Calculated properties

Task: estimate the ωB97M-V//ωB97X-D3(BJ) result for gaseous Zr(NEt2)4 (name: tetrakis(diethylamido)zirconium).
Answer: energy of the optimised cation relative to the vertically ionised molecule -0.55 eV